Computed values

1. Ru<sub>3</sub>PtGa<sub>4</sub> (R-3m): GAM calculated band-gap energy 0.00 eV
2. Hf<sub>3</sub>ZrSn<sub>2</sub>S<sub>4</sub>Se<sub>8</sub> (Cm): r2SCAN+D3(BJ) calculated band-gap energy 0.69 eV
3. TlCuTiSe<sub>3</sub> (P2<sub>1</sub>/m): HSE06 calculated band-gap energy 0.82 eV
4. stannous iodide (SnI<sub>2</sub>) (C2/m): HSE06 calculated band-gap energy 2.17 eV; vs experiment: band gap = 2.4 eV